Calculated properties

Task: estimate the r²SCAN+rVV10 result for the (110) face of NiCu3 (P4/mmm) (5.3 Å film).
Answer: surface energy 2.30 J/m²